First-principles data

At the r2SCAN level, LiScMg2Cr4Si4 (space group P4/nmm, No. 129) shows a maximum local moment m_max of 2.82 Bohr magnetons, a saturation magnetization of 0.00 T, a magnitude of the spin polarisation of the Fermi-level density of states of 0.00 % and an energy by which FM order is favored over the best competing order of -207 meV per magnetic atom.